Simulation summary

HSE06 hybrid DFT gives Pb2GeSi9C12 [P3m1, trigonal] a computed band-gap energy of 2.62 eV. r2SCAN meta-GGA gives NaLi3Ta4O12 [R32, rhombohedral] a mean atomic volume of 10.9 Å3/atom.